First-principles data

Within PET-MAD-S 1.6 (machine-learned potential), TiNb2Si6 in C222 is found to have an atomic volume of 14 A^3/atom. Within PET-MAD-S 1.6+D3(BJ) (machine-learned potential), rhombohedral MgBr2 in R-3m, #166 is found to have an atomic volume of 26 A^3/atom. monoclinic Ni4TeS3 in Pm, #6 was studied in r2SCAN+rVV10, where its frequency of the lowest Γ-point optical mode (negative values denote imaginary frequencies) equals 73.09 cm-1. rhombohedral TaSe2H in R3m, #160 was studied in DFT-LDA, where its static k value equals 11.